DFT results

formula; symmetry; method; result
FeZr2Sc; #71; r²SCAN; "elastic constant C44 53.3 GPa; elastic constant C55 51.8 GPa; elastic constant C66 38.5 GPa"
La6SbAs3Se2; C2/m; r2SCAN+rVV10; "elastic constant C44 57.4 GPa; elastic constant C55 57.9 GPa; elastic constant C66 42.4 GPa; elastic constant C15 -22.6 GPa; elastic constant C25 21.8 GPa; elastic constant C35 -0.1 GPa"
Pt12CoMn3; #123; r²SCAN; "elastic constant C11 317 GPa; elastic constant C12 192 GPa; elastic constant C13 187 GPa; elastic constant C33 320 GPa; elastic constant C44 113 GPa; elastic constant C66 117 GPa"
Sc2Rh4ZnSn; R-3m; r²SCAN; "elastic constant C11 290 GPa; elastic constant C12 117 GPa; elastic constant C13 111 GPa; elastic constant C33 295 GPa; elastic constant C44 77.6 GPa; elastic constant C14 -9.2 GPa"
Bi2La4S9; #62; r2SCAN+rVV10; "elastic constant C11 111 GPa; elastic constant C12 51.5 GPa; elastic constant C13 51.4 GPa; elastic constant C22 134 GPa; elastic constant C23 47.4 GPa; elastic constant C33 118 GPa"
ZnAu2Zr; #59; r²SCAN; "elastic constant C11 193 GPa; elastic constant C12 133 GPa; elastic constant C13 110 GPa; elastic constant C22 143 GPa; elastic constant C23 141 GPa; elastic constant C33 190 GPa"
PdNiLa2As2; #187; r²SCAN; "elastic constant C11 173 GPa; elastic constant C12 92.9 GPa; elastic constant C13 65.8 GPa; elastic constant C33 128 GPa; elastic constant C44 41.9 GPa"
Ti8Ge2Sb; C2/m; r²SCAN; elastic constant C46 12.5 GPa
C32H32N2O2; #2; r2SCAN+rVV10; "elastic constant C24 -10.1 GPa; elastic constant C25 -4.1 GPa; elastic constant C26 24.9 GPa; elastic constant C34 1.5 GPa; elastic constant C35 1.4 GPa; elastic constant C36 6.8 GPa"
SrMgZn2F8; Cmmm; r²SCAN; "elastic constant C11 182 GPa; elastic constant C12 21.3 GPa; elastic constant C13 88.7 GPa; elastic constant C22 178 GPa; elastic constant C23 36.1 GPa; elastic constant C33 166 GPa"
VMnRhIr; Pmmm; r²SCAN; "elastic constant C44 155 GPa; elastic constant C55 149 GPa; elastic constant C66 127 GPa"
Y2OTe2; #72; r2SCAN+rVV10; "elastic constant C44 20.4 GPa; elastic constant C55 52.4 GPa; elastic constant C66 20.5 GPa"